LaCuZn (Imma) | r²SCAN | elastic shear modulus 20 GPa | modulus of elasticity 54 GPa